formula, space group, theory, remark, result
ordered In₀.₅Ga₀.₅I₃, C2, HSE06+D3(BJ), -, cell volume per atom 35.4 A^3/atom
In₂GaN₃, I4̄m2, GGA-PBEsol, without LO-TO splitting, highest-frequency Γ mode without LO–TO splitting 608 cm-1
V₂CSn MAX phase, P6₃/mmc, r²SCAN, -, lowest zone-center optical phonon frequency (negative if imaginary) 74.68 cm-1
Sc₂BiSbO₈, Cmmm, BLYP, -, calculated electronic band gap 0.00 eV